At the r²SCAN on r²SCAN+rVV10 geometries level, the reaction Si-H + HCl → Si-Cl + H2 of one molecule with one Si-H bond in non-crystalline SiC hydrogenated to 42 at.% H (cell formula Si40C44H60) (at one typical bond of length 1.48 Å, where the Si under attack is bound to H at 1.48 Å and three C at 1.85, 1.87 and 1.89 Å, and the departing H to 1 Si) (remark: the same calculation in r2SCAN+rVV10 missed its lab check on reaction energies; the glass is a bond-switching model) shows an overall reaction energy from the separated molecule and glass to the reacted glass and gaseous by-product (negative if exothermic) of -0.36 eV.
At the rev-vdW-DF2 level, the reaction IrCp(CO)2* + O* → Ir(CO)2* + cyclo[CH(O)CHCHCHCH]* on Ir(111) (remark: this method puts whole depositions too far uphill) shows a reaction energy relative to isolated adsorbed species, without coadsorbate interactions of 0.22 eV.
At the RPBE//rev-vdW-DF2 level, cyclo[CCH(O)CHCCHCH](ads) → CHCCHCHCCHO(ads) on W(110) (remark: not checked against measurements) shows a reaction energy relative to isolated adsorbed species, without coadsorbate interactions of -1.79 eV.
At the optB88-vdW//r²SCAN+rVV10 level, the reaction O-H* + Ru(tmm)(CO)3 → O-Ru(CO)3(tmm·H)* (Ru(tmm)(CO)3 = tricarbonyl(trimethylenemethane)ruthenium) at a full inhibitor layer of bis(dimethylamino)dimethylsilane (bound by SiMe2(NMe2)2 + H* → SiC4H12N* + C2H7N; 1.8 per nm²) on non-crystalline Al2O3 with 7.2 surface OH groups per square nanometer (1.11 nm² of surface per supercell) (remark: not checked against measurements; one patch of a glass that a learned potential made; the slab has a lower form) shows a reaction energy before product desorption, relative to the separated reactants of 0.47 eV.
At the optB88-vdW//rev-vdW-DF2 level, TiHCl(a) → TiCl(a) + H(a) on TiN(100)-N/Ti (remark: this method puts whole depositions too far uphill) shows a reaction energy relative to isolated adsorbed species, without coadsorbate interactions of 1.33 eV.
According to PBE0-D3(BJ) on r²SCAN+rVV10 geometries, the reaction Si-F + H2 → Si-H + HF of one molecule with one Si-F bond in amorphous Si36F8O68 representing fluorosilicate glass (SiOF) with 7 at.% F (local environment of one 1.58 Å bond selected for low product-state energy: target Si linked to 1 F and 3 O, outgoing F to 1 Si) (remark: the same calculation in r2SCAN+rVV10 missed its lab check on reaction energies; the glass is a bond-switching model) has an overall reaction energy from the separated molecule and glass to the reacted glass and gaseous by-product (negative if exothermic) of 1.18 eV.
According to RPBE//r²SCAN+rVV10, the reaction CHO2* → CHO* + O* at a full inhibitor layer of HCOOH (bound by HCOOH → CHO2* + ½ H2; 7.6 per nm²) on bare ruthenium(0001) (1.57 nm² of surface per supercell) (remark: r2SCAN+rVV10 missed its lab check on layers' densities and losses; the products may lie far above their lowest places) has a reaction energy ΔE, products in the adsorbed state of 2.12 eV.
According to HSE06-D3(BJ)//r²SCAN+rVV10, the reaction O-H* + SiMe2(NMe2)2 → O-SiMe2(NMe2)* + HNMe2 (first ligand exchange) on amorphous SiO2 with 4.1 OH per nm² (1.45 nm² cell) (remark: not checked against measurements; one patch of a glass that a learned potential made; other bonds change too) has a reaction energy from separated reactants to separated products of -0.95 eV, an E_rxn with the gaseous product still adsorbed, relative to the separated reactants of -1.74 eV and a desorption energy of the gas-phase product of 0.80 eV.
At the optB88-vdW//rev-vdW-DF2 level, the reaction BF2* → BF* + F* on Rh(111) (remark: not checked against measurements) shows a reaction energy relative to isolated adsorbed species, without coadsorbate interactions of 0.53 eV.
At the RPBE//rev-vdW-DF2 level, the loss of one F atom from adsorbed CF3C(O)O to the Cu(111) surface, leaving CF2C(O)O* and F* (remark: not checked against measurements) shows a reaction energy relative to isolated adsorbed species, without coadsorbate interactions of 1.35 eV.
According to r²SCAN+rVV10//rev-vdW-DF2, the reaction CH3CHCH* → CH3CCH* + H* on Si-terminated MnP-type RhSi(011) (axes b < a < c) (remark: not checked against measurements) has a reaction energy relative to isolated adsorbed species, without coadsorbate interactions of 0.02 eV.
According to r²SCAN+rVV10, the etch step (*Si)SiF3 + F(g) → *Si• + SiF4(g) (F• breaking the last Si-Si back bond; once the site has reacted with 2 HF) on Si(100)-(2×1):H with one H on each dimer atom (periodic surface cell, 1.18 nm² in area) (remark: not checked against measurements) has a reaction energy from the separated reactants to the separated products of -4.21 eV.